Calculated properties

With HSE06 with r2SCAN's spin-orbit shift, we obtain for ZrNCl on ZrSe2 a calculated energy gap of ZrSe$_2$ of 1.08 eV and a calculated energy gap of ZrNCl of 2.88 eV.